First-principles data

* Ni2In-type BaF2: r2SCAN (remark: elastically unstable) elastic constant C11 106 GPa, elastic constant C12 114 GPa, elastic constant C13 36.1 GPa, elastic constant C33 67.4 GPa, elastic constant C44 26.0 GPa
* Ga8Al3 in C2/m, monoclinic: r2SCAN elastic constant C44 10.5 GPa, elastic constant C55 9.5 GPa, elastic constant C66 3.6 GPa, elastic constant C15 -4.8 GPa, elastic constant C25 2.9 GPa, elastic constant C35 3.2 GPa
* TiNb2Sb in P4_2/mmc, tetragonal: r2SCAN elastic constant C11 270 GPa, elastic constant C12 111 GPa, elastic constant C13 104 GPa, elastic constant C33 274 GPa, elastic constant C44 51.4 GPa, elastic constant C66 9.8 GPa
* C15H12F2O2 in P-1, triclinic: r²SCAN+rVV10 elastic constant C24 0.8 GPa, elastic constant C25 1.3 GPa, elastic constant C26 -2.4 GPa, elastic constant C34 2.2 GPa, elastic constant C35 3.2 GPa, elastic constant C36 0.3 GPa
* Sc3Zr2In in Pmc21: r2SCAN elastic constant C44 28.8 GPa, elastic constant C55 43.3 GPa, elastic constant C66 43.2 GPa
* Zn3Al2SeS5 in R3: r2SCAN elastic constant C11 86.3 GPa, elastic constant C12 33.2 GPa, elastic constant C13 31.1 GPa, elastic constant C33 125 GPa, elastic constant C44 27.2 GPa, elastic constant C14 0.2 GPa
* TiPt6Zn in P4/mmm, tetragonal: r2SCAN elastic constant C11 349 GPa, elastic constant C12 192 GPa, elastic constant C13 199 GPa, elastic constant C33 342 GPa, elastic constant C44 116 GPa, elastic constant C66 118 GPa
* La2Pt4InGa3 in P-4m2, tetragonal: r2SCAN (remark: elastically unstable) elastic constant C11 126 GPa, elastic constant C12 97.7 GPa, elastic constant C13 127 GPa, elastic constant C33 143 GPa, elastic constant C44 35.0 GPa, elastic constant C66 -9.6 GPa
* MgIrSn4 in I4/mcm, tetragonal: r2SCAN elastic constant C11 142 GPa, elastic constant C12 36.2 GPa, elastic constant C13 48.9 GPa, elastic constant C33 109 GPa, elastic constant C44 3.0 GPa, elastic constant C66 48.1 GPa
* Y2Cu2In in Cmmm, orthorhombic: r2SCAN elastic constant C11 98.5 GPa, elastic constant C12 65.2 GPa, elastic constant C13 74.1 GPa, elastic constant C22 135 GPa, elastic constant C23 38.5 GPa, elastic constant C33 94.3 GPa
* Na2Co2(C2O4)3·2H2O in P21/c: r²SCAN+U+rVV10 elastic constant C11 114 GPa, elastic constant C12 38.5 GPa, elastic constant C13 19.1 GPa, elastic constant C22 67.0 GPa, elastic constant C23 22.9 GPa, elastic constant C33 32.1 GPa
* V2FeRuSb2 in Pm: r2SCAN elastic constant C44 61.1 GPa, elastic constant C55 61.2 GPa, elastic constant C66 49.6 GPa, elastic constant C15 14.8 GPa, elastic constant C25 -9.3 GPa, elastic constant C35 2.1 GPa
* Mn6RuIr in P4/m, tetragonal: r2SCAN elastic constant C11 274 GPa, elastic constant C12 26.0 GPa, elastic constant C13 101 GPa, elastic constant C33 183 GPa, elastic constant C44 119 GPa, elastic constant C66 38.8 GPa
* Y2C2S in C2/c, monoclinic: r2SCAN elastic constant C46 -10.0 GPa
* ZrTaSe4 in C2/m, monoclinic: r²SCAN+rVV10 elastic constant C46 -18.6 GPa
* VCuZnAl in P4mm, tetragonal: r2SCAN elastic constant C11 223 GPa, elastic constant C12 32.0 GPa, elastic constant C13 120 GPa, elastic constant C33 143 GPa, elastic constant C44 122 GPa, elastic constant C66 34.3 GPa